tetragonal Au2HfPd6 (space group P4_2/mnm) by DFT (r2SCAN) -> interband ε2 (0.5 eV) 51, interband ε2 (0.75 eV) 28, interband ε2 (1 eV) 25, interband ε2 (1.25 eV) 23, interband ε2 (1.5 eV) 24, interband ε2 (2 eV) 21
cubic Ca4Rh (space group Pm-3m) by DFT (r2SCAN) -> interband ε2 (0.5 eV) 36, interband ε2 (0.75 eV) 30, interband ε2 (1 eV) 30, interband ε2 (1.25 eV) 19, interband ε2 (1.5 eV) 11, interband ε2 (2 eV) 9.7
orthorhombic Al2SiSnSr3 (space group Imm2) by DFT (r2SCAN) -> interband ε2 (0.5 eV) 4.2, interband ε2 (0.75 eV) 5.2, interband ε2 (1 eV) 10, interband ε2 (1.25 eV) 9.2, interband ε2 (1.5 eV) 8.2, interband ε2 (2 eV) 14
hexagonal B2Os3U (space group P6/mmm) by DFT (r2SCAN) -> interband ε2 (3 eV) 19, interband ε2 (5 eV) 12
orthorhombic BCuSc (space group Cmcm) by DFT (r2SCAN) -> interband ε2 (0.5 eV) 15, interband ε2 (0.75 eV) 9.3, interband ε2 (1 eV) 6.6, interband ε2 (1.25 eV) 9.6, interband ε2 (1.5 eV) 14, interband ε2 (2 eV) 17
tetragonal AgSb4Y2 (space group P-4m2) by r2SCAN+rVV10 -> interband ε2 (3 eV) 15, interband ε2 (5 eV) 7.8
tetragonal CaMg3Sn4Sr2 (space group P-4m2) by DFT (r2SCAN) -> interband ε2 (3 eV) 16, interband ε2 (5 eV) 4.3
cubic CaLa7 (space group Fm-3m) by DFT (r2SCAN) -> interband ε2 (3 eV) 7.0, interband ε2 (5 eV) 2.4
monoclinic Au7Ga2Zn2 (space group C2/m) by DFT (r2SCAN) -> interband ε2 (3 eV) 8.9, interband ε2 (5 eV) 5.2
orthorhombic AuOY3 (space group Cmcm) by DFT (r2SCAN) -> interband ε2 (0.5 eV) 40, interband ε2 (0.75 eV) 31, interband ε2 (1 eV) 24, interband ε2 (1.25 eV) 22, interband ε2 (1.5 eV) 22, interband ε2 (2 eV) 13
Ba3Al2Sb4 (space group C2/m) by r2SCAN+rVV10 -> interband ε2 (3 eV) 14, interband ε2 (5 eV) 9.1
tetragonal BFeLa (space group P4/nmm) by r2SCAN+rVV10 -> interband ε2 (0.5 eV) 70, interband ε2 (0.75 eV) 54, interband ε2 (1 eV) 35, interband ε2 (1.25 eV) 30, interband ε2 (1.5 eV) 22, interband ε2 (2 eV) 16
tetragonal GaRh2Ti (space group I4/mmm) by DFT (r2SCAN) -> interband ε2 (0.5 eV) 14, interband ε2 (0.75 eV) 15, interband ε2 (1 eV) 15, interband ε2 (1.25 eV) 15, interband ε2 (1.5 eV) 17, interband ε2 (2 eV) 23
monoclinic Mg3PdZn (space group C2/m) by DFT (r2SCAN) -> interband ε2 (0.5 eV) 55, interband ε2 (0.75 eV) 35, interband ε2 (1 eV) 28, interband ε2 (1.25 eV) 30, interband ε2 (1.5 eV) 31, interband ε2 (2 eV) 21
cubic AuInNiPd (space group F-43m) by DFT (r2SCAN) -> interband ε2 (0.5 eV) 33, interband ε2 (0.75 eV) 11, interband ε2 (1 eV) 16, interband ε2 (1.25 eV) 15, interband ε2 (1.5 eV) 13, interband ε2 (2 eV) 16
tetragonal Au2La2Zn (space group P4/mbm) by DFT (r2SCAN) -> interband ε2 (0.5 eV) 90, interband ε2 (0.75 eV) 52, interband ε2 (1 eV) 40, interband ε2 (1.25 eV) 28, interband ε2 (1.5 eV) 16, interband ε2 (2 eV) 9.4
MgCu2Zn3 (space group Cmcm) by DFT (r2SCAN) -> interband ε2 (3 eV) 7.5, interband ε2 (5 eV) 3.8
monoclinic La4O2Se3 (space group C2/m) by DFT (r2SCAN) -> interband ε2 (0.5 eV) 13, interband ε2 (0.75 eV) 15, interband ε2 (1 eV) 9.8, interband ε2 (1.25 eV) 7.6, interband ε2 (1.5 eV) 3.6, interband ε2 (2 eV) 1.8
tetragonal GaGePt2Y (space group P4/nmm) by DFT (r2SCAN) -> interband ε2 (3 eV) 9.9, interband ε2 (5 eV) 7.7
RhSe2 (space group Pnnm) by DFT (r2SCAN) -> interband ε2 (3 eV) 20, interband ε2 (5 eV) 5.8
tetragonal Ge2NiYZn (space group I-4m2) by DFT (r2SCAN) -> interband ε2 (3 eV) 14, interband ε2 (5 eV) 12
cubic Fe2GeNb (space group Fm-3m) by DFT (r2SCAN) -> interband ε2 (3 eV) 29, interband ε2 (5 eV) 13
hexagonal dysprosium trihydride by DFT (r2SCAN) -> interband ε2 (0.5 eV) 0.00, interband ε2 (0.75 eV) 0.00, interband ε2 (1 eV) 0.00, interband ε2 (1.25 eV) 0.00, interband ε2 (1.5 eV) 0.01, interband ε2 (2 eV) 0.64
orthorhombic Ga4HfNi (space group Cmcm) by DFT (r2SCAN) -> interband ε2 (3 eV) 23, interband ε2 (5 eV) 11
tetragonal Mn2RhSi (space group I-4m2) by DFT (r2SCAN) -> interband ε2 (3 eV) 20, interband ε2 (5 eV) 9.0
rhombohedral Pd3Sb8Zn (space group R-3) by DFT (r2SCAN) -> interband ε2 (3 eV) 18, interband ε2 (5 eV) 5.3
tetragonal Ga3Mg (space group I4/mmm) by DFT (r2SCAN) -> interband ε2 (3 eV) 7.7, interband ε2 (5 eV) 1.5
tetragonal InLa2Ni4Sb3 (space group P-4m2) by DFT (r2SCAN) -> interband ε2 (3 eV) 10, interband ε2 (5 eV) 9.1
orthorhombic B2V4Zr (space group Cmmm) by DFT (r2SCAN) -> interband ε2 (3 eV) 21, interband ε2 (5 eV) 10
C40 tantalum digermanide by DFT (r2SCAN) -> interband ε2 (3 eV) 27, interband ε2 (5 eV) 17
hexagonal AgMg3 (space group P6_3/mmc) by DFT (r2SCAN) -> interband ε2 (0.5 eV) 41, interband ε2 (0.75 eV) 18, interband ε2 (1 eV) 28, interband ε2 (1.25 eV) 44, interband ε2 (1.5 eV) 44, interband ε2 (2 eV) 15
tetragonal NbNi15Sn4 (space group P4/mmm) by DFT (r2SCAN) -> interband ε2 (0.5 eV) 42, interband ε2 (0.75 eV) 71, interband ε2 (1 eV) 80, interband ε2 (1.25 eV) 61, interband ε2 (1.5 eV) 45, interband ε2 (2 eV) 23